{"formula": "H₅InO₇P₂", "sg": "P6₃mc, #186", "xc": "r²SCAN with spin–orbit coupling", "valence spin splitting [meV]": 0.00, "conduction spin splitting [meV]": 0.00}
{"formula": "CuGaNiTi", "sg": "F-43m, #216", "xc": "r2SCAN", "plasma frequency [eV]": 3.22, "rms Fermi velocity [×10⁵ m/s]": 3.52, "resistivity times mean free path [×10⁻¹⁶ Ω m²]": 17.0}
{"formula": "BiLa₄N₂Sb₂", "sg": "C2/m, #12", "xc": "r²SCAN+rVV10", "quadrupole coupling size (Sb) [MHz]": 251, "highest NQR line (Sb) [MHz]": 71.9, "field gradient Vzz (N) [×10²¹ V/m²]": -1.30, "field gradient's asymmetry (N)": 0.40, "quadrupole coupling size (N) [MHz]": 0.641, "highest NQR line (N) [MHz]": 0.545}
{"formula": "AsCHfTa", "sg": "P-6m2, #187", "xc": "r2SCAN", "plasma frequency [eV]": 2.38, "rms Fermi velocity [×10⁵ m/s]": 4.70, "resistivity times mean free path [×10⁻¹⁶ Ω m²]": 48.5, "lowest plasma frequency [eV]": 2.19, "highest plasma frequency [eV]": 2.47, "resistivity times mean free path along best axis [×10⁻¹⁶ Ω m²]": 44.6}
{"formula": "C₁₆H₂₀MnN₂O₁₈", "sg": "P-1, #2", "xc": "r²SCAN+U+rVV10", "electron density of states mass [m_e]": 11, "effective density of conduction states at 300 K [per cm³]": 8.9e+20, "distance to the next conduction band of its spin [eV]": 0.01, "distance to the conduction bottom of the other spin [eV]": 0.01, "hole mass [m_e]": 25, "hole density of states mass [m_e]": 10}
{"formula": "CsCu₂H₃", "sg": "Cmcm, #63", "xc": "r2SCAN", "mean electron mass [electron masses]": 0.55}
{"formula": "CrLi₂S₄Ti", "sg": "P2/m, #10", "xc": "HSE06", "computed least direct gap [eV]": 1.71}
{"formula": "ScVZn4", "sg": "F-43m", "xc": "r2SCAN", "energy of formation [eV per atom]": -0.30}
{"formula": "BaNbTeO6", "sg": "P-31c", "xc": "r2SCAN", "quadrupole coupling size (O) [MHz]": 4.83, "highest NQR line (O) [MHz]": 1.44}
{"formula": "IrLa₄Pd₂", "sg": "C2/m, #12", "xc": "r2SCAN", "remark": "metallic, and in good metals electrons carry most of the heat", "bulk over shear modulus": 4.15, "longitudinal sound speed [km/s]": 3.01, "transverse sound speed [km/s]": 1.29, "mean sound speed [km/s]": 1.45, "Debye temperature [K]": 141, "minimum lattice thermal conductivity [W/(m K)]": 0.33}
{"formula": "CoMnO₈P₂", "sg": "P1, #1", "xc": "r²SCAN+U", "volume [Å³ per atom]": 11.7}
{"formula": "AsPoRu", "sg": "P2₁/c, #14", "xc": "r2SCAN", "electrons per atom (filled shells, Ru 4d)": 7.4, "band centre from the valence band top (filled shells, Ru 4d) [eV]": -2.17, "electrons per atom (filled shells, As 4s)": 1.7, "band centre from the valence band top (filled shells, As 4s) [eV]": -10.95, "electrons per atom (filled shells, As 4p)": 3.3, "band centre from the valence band top (filled shells, As 4p) [eV]": -3.38}
{"formula": "Y4Pt2Ag", "sg": "R-3m", "xc": "r2SCAN", "volume [Å³ per atom]": 24.2}
{"formula": "O₂SeTm₂", "sg": "P-3m1, #164", "xc": "r2SCAN", "volume [Å³ per atom]": 16.3}
{"formula": "Mn₂O₅Pr", "sg": "Pbam, #55", "xc": "r²SCAN+U", "elastic constant (C44) [GPa]": 90.6, "elastic constant (C55) [GPa]": 71.2, "elastic constant (C66) [GPa]": 73.4}
{"formula": "Zn6Ga2Al", "sg": "P-1", "xc": "r2SCAN", "electrons per atom (filled shells, Al 3p)": 2.5, "band centre from the Fermi level (filled shells, Al 3p) [eV]": -4.69}
{"formula": "C₁₂H₁₅NO", "sg": "P2₁, #4", "xc": "r²SCAN+rVV10", "volume [Å³ per atom]": 8.4}
{"formula": "Ba₂ClCsS₄Sn", "sg": "I4/mcm, #140", "xc": "r²SCAN+rVV10", "electron density of states mass [m_e]": 0.68, "effective density of conduction states at 300 K [per cm³]": 1.4e+19, "distance to the next conduction band [eV]": 0.42, "hole mass [m_e]": 1.6, "hole density of states mass [m_e]": 3.4, "effective density of valence states at 300 K [per cm³]": 1.6e+20}
{"formula": "Cu₂Fr₂Te₄Ti", "sg": "C222, #21", "xc": "r²SCAN with spin–orbit coupling", "r2SCAN gap with the coupling [eV]": 1.17}
{"formula": "RhPd2Pt8", "sg": "C2/m", "xc": "r2SCAN", "energy of formation [eV per atom]": -0.03}
{"formula": "CsDyO₈S₂", "sg": "P-3, #147", "xc": "r2SCAN", "hole mass (in the ab plane) [m_e]": 9.9, "hole mass (along c) [m_e]": 14}
{"formula": "Ag₂CoF₆", "sg": "P2₁/c, #14", "xc": "r²SCAN+U", "electrons per atom (filled shells, Ag 4d)": 9.6, "band centre from the valence band top (filled shells, Ag 4d) [eV]": -1.48, "electrons per atom (filled shells, Co 3d)": 6.6, "band centre from the valence band top (filled shells, Co 3d) [eV]": -5.28, "electrons per atom (filled shells, F 2p)": 5.7, "band centre from the valence band top (filled shells, F 2p) [eV]": -3.53}
{"formula": "Rh₂TeY₅", "sg": "I4/mcm, #140", "xc": "r2SCAN", "colour CIELAB (L*)": 74, "colour CIELAB (a*)": 2, "colour CIELAB (b*)": 3, "colour CIELAB (C*)": 4}
{"formula": "InSY₂", "sg": "R3m, #160", "xc": "r²SCAN+rVV10", "field gradient Vzz (In) [×10²¹ V/m²]": -27.8, "field gradient's asymmetry (In)": 0.00, "quadrupole coupling size (In) [MHz]": 519, "highest NQR line (In) [MHz]": 86.5, "field gradient Vzz (S) [×10²¹ V/m²]": 0.02}
{"formula": "GaPt₂Zn₂", "sg": "P-3m1, #164", "xc": "r2SCAN", "electrons per atom (filled shells, Pt 5d)": 9.2, "band centre from the Fermi level (filled shells, Pt 5d) [eV]": -3.58, "electrons per atom (filled shells, Zn 3d)": 10, "band centre from the Fermi level (filled shells, Zn 3d) [eV]": -7.18, "electrons per atom (filled shells, Ga 4s)": 1.3, "band centre from the Fermi level (filled shells, Ga 4s) [eV]": -7.11}
{"formula": "Se₂Ta₂Te", "sg": "C2/m, #12", "xc": "r²SCAN+rVV10", "plasma frequency [eV]": 1.70, "rms Fermi velocity [×10⁵ m/s]": 2.65, "resistivity times mean free path [×10⁻¹⁶ Ω m²]": 47.4, "lowest plasma frequency [eV]": 1.31, "highest plasma frequency [eV]": 2.08, "resistivity times mean free path along best axis [×10⁻¹⁶ Ω m²]": 31.7}
{"formula": "Sc4MgCo3", "sg": "P4/mmm", "xc": "r2SCAN", "plasma frequency [eV]": 3.63, "rms Fermi velocity [×10⁵ m/s]": 5.20, "resistivity times mean free path [×10⁻¹⁶ Ω m²]": 21.7, "lowest plasma frequency [eV]": 3.14, "highest plasma frequency [eV]": 3.85, "resistivity times mean free path along best axis [×10⁻¹⁶ Ω m²]": 19.0}
{"formula": "Al₃Cu₁₂Si", "sg": "P4/mmm, #123", "xc": "r2SCAN", "elastic constant (C11) [GPa]": 192, "elastic constant (C12) [GPa]": 133, "elastic constant (C13) [GPa]": 140, "elastic constant (C33) [GPa]": 186, "elastic constant (C44) [GPa]": 97.7, "elastic constant (C66) [GPa]": 97.3}
{"formula": "AuPdSe₄", "sg": "P2/m, #10", "xc": "r2SCAN", "interband ε2 (3 eV)": 11, "interband ε2 (5 eV)": 4.4}
{"formula": "In₄Mg₄Sr₅", "sg": "I4/m, #87", "xc": "r2SCAN", "mean Bader charge (Sr) [e]": 1.19, "mean Bader charge (Mg) [e]": 1.06, "mean Bader charge (In) [e]": -2.52}
{"formula": "FePt₂Sn₄", "sg": "R-3m, #166", "xc": "r2SCAN", "field gradient Vzz (Fe) [×10²¹ V/m²]": -5.28, "field gradient's asymmetry (Fe)": 0.43}
{"formula": "Co₄Ge₃La₂P", "sg": "P4mm, #99", "xc": "r2SCAN", "states at the Fermi level [per eV per atom]": 0.59}